DFT results

When (CH$_{3}$)$_{3}$CNH$_{2}$ on the Ru(0001) surface at a 2,4-dimethylpentadienyl precoverage of 1.3 nm⁻² (1.59 nm² cell, dmpd: 2,4-dimethylpentadienyl) is calculated with rev-vdW-DF2 (remark: this method missed its lab check on clean surfaces; the clean surface's cell may differ in width), the change in adsorption energy from the clean surface (positive if weaker) is 0.20 eV.
We ran r²SCAN on HSE06 geometries on Ag on Hf's site in monoclinic HfO2 (P21/c) (charge -2, spin 1/2, about C1 symmetry, nucleus: O with 2 Hf at 1.99 to 2.06 Å and 1 Ag at 2.06 Å, 2.06 Å from the atom with the most spin) (remark: in a test radical the isotropic part was over 25% off the all-electron value) and found that its isotropic ¹⁷O hyperfine coupling a is -67.0 MHz and its axial ¹⁷O hyperfine coupling b (A∥ = a + 2b) is -23.9 MHz.
When a shorted capacitor of polar (Pca21) Hf0.5Zr0.5O2 (001) between RuAl(110) electrodes (8 cation planes thick, ordered alloy, CsCl-type RuAl strained to fit the film, abrupt single-domain model, polarization counted from cubic fluorite, with 1 O removed for each outermost cation at its top interface, at the top electrode) is calculated with PBEsol on r²SCAN+rVV10 geometries (remark: the same calculation in r2SCAN+rVV10 missed its lab check; a band edge may be pinned at the Fermi level; includes any change in the interface's bonding), the change in the electron barrier on polarization switching (pointing away from the electrode minus toward it) is 0.98 eV.
When H$_{2}$O(ads) on Rh(100) is calculated with r²SCAN+rVV10//rev-vdW-DF2 (remark: the same calculation in rev-vdW-DF2 missed its lab check on binding energies), the harmonic free energy of adsorption at 10 Pa (200 °C) is 0.37 eV, the harmonic free energy of adsorption at 10 Pa (300 °C) is 0.57 eV and the harmonic free energy of adsorption at 10 Pa (400 °C) is 0.77 eV.
When the reaction Mo((CH3)3CN)2(N(CH3)2)2* → Mo(CH3C(CH2)(CH3)N)((CH3)3CN)(N(CH3)2)2* + H* on Si-terminated tetragonal MoSi2(112) precovered with 3.6 I per nm² (1.65 nm² of surface per periodic cell) is calculated with harmonic transition-state theory on RPBE//rev-vdW-DF2 (remark: the barrier may be too high, as the path starts above the reactants' lowest state; may be too fast, as any rise to the separated fragments isn't counted; the reactant is unbound in this method, so this means little), the log10 of the forward rate constant in s⁻¹ (200 °C) is -13.9, the log10 of the forward rate constant in s⁻¹ (300 °C) is -9.1 and the log10 of the forward rate constant in s⁻¹ (400 °C) is -5.8.
When one C atom on free-standing graphene with a four-atom hole (one C and its three neighbours) is calculated with HSE06-D3(BJ) on r²SCAN+rVV10 geometries (remark: barely checked against measurements), the binding energy (at its deepest site, against the free atom, positive if bound) is 8.71 eV and the energy relative to an adatom on the pristine sheet (at its deepest site) is -7.74 eV.
When the complex formed by substitutional Al on the Zr site and substitutional Ga on the Zr site in monoclinic zirconia (P2$_{1}$/c) (charge -1, spin 1/2, about C1 symmetry, nucleus: Zr with 7 O at 2.03 to 2.29 Å, 2.23 Å from the atom with the most spin) is calculated with r²SCAN on HSE06 geometries (remark: this charge is never the stable one; the isotropic part lacks core polarization; in a test radical the isotropic part was over 25% off the all-electron value), the axial ⁹¹Zr hyperfine coupling b (A∥ = a + 2b) is -0.61 MHz.
When Nb on Si's site in 4H-SiC (P63mc) (4H polytype, charge -1, spin 1, on the quasi-cubic site of Si, about C3v symmetry, nucleus: C with 3 Si at 1.85 Å and 1 Nb at 2.23 Å, 2.23 Å from the atom with the most spin) is calculated with HSE06, the principal ¹³C hyperfine value (smallest in size) is -12.8 MHz, the principal ¹³C hyperfine value (middle in size) is -12.8 MHz, the principal ¹³C hyperfine value (largest in size) is -13.1 MHz and the core-polarization part of the isotropic ¹³C hyperfine coupling is 0.80 MHz.
When an In atom (neighbours O at 2.02, 2.09, 2.12, 2.19 and 2.21 Å; nearest metal In at 3.17 Å; 4.44 Å from the defect) at an O vacancy holding one H (charge 0; as H on metal; the missing O was bonded to 1 In and 2 Zn; nearest metals Zn at 1.6 Å, Zn at 2.0 Å, In at 2.1 Å, Zn at 3.8 Å and In at 4.0 Å) in low-density non-crystalline InGaZnO$_{4}$ (mass density 5.24 g/cm³) is calculated with r2SCAN (remark: not checked against measurements; a learned potential made the glass; it may ionize in a larger cell; this method's Ga and In couplings were 30 to 70% too small in two measured radicals; the isotropic part lacks core polarization; this form is never the stable one in HSE06), the isotropic ¹¹⁵In hyperfine coupling is 148 MHz, the principal ¹¹⁵In hyperfine value (smallest in size) is 147 MHz, the principal ¹¹⁵In hyperfine value (middle in size) is 148 MHz and the principal ¹¹⁵In hyperfine value (largest in size) is 150 MHz.
When a Ga atom (bonded to 5 O; 3.37 Å from the defect) at an O vacancy holding one H (charge +1; as H on metal; the missing O was bonded to 1 In, 2 Ga and 1 Zn; nearest metals Ga at 1.8 Å, In at 2.3 Å, Ga at 2.8 Å, Zn at 2.9 Å and Zn at 3.2 Å) in amorphous In-Ga-Zn-O (In:Ga:Zn = 1:4:1) is calculated with HSE06 on r²SCAN geometries (remark: such values missed their lab check; a learned potential made the glass), the quadrupole coupling C_Q of ⁷¹Ga is -12.0 MHz.
We ran rev-vdW-DF2//r²SCAN+rVV10 on the etch step (*O)3SiF + HCl(g) → (*O)2SiClF + *OH (HCl breaking the Si-O back bond) on α-cristobalite SiO$_{2}$(101) at 4.9 NH$_{2}$/nm² (computational cell spanning 1.63 nm² in the surface plane) (remark: not checked against measurements; a proton is already shared or passed in the adsorbed state; the surface is metastable, as it has a lower form) and found that its adsorption energy before reaction (negative if bound) is -0.64 eV.
When the reactant complex of the gas-phase protolysis ScCp2Cl + N2H4 → Sc(NH2NH)CpCl + CpH (singlet state) is calculated with ωB97M-V//ωB97X-D3(BJ) (remark: not checked against measurements), the enthalpy at 298 K relative to the separated reactants is -105.5 kJ/mol.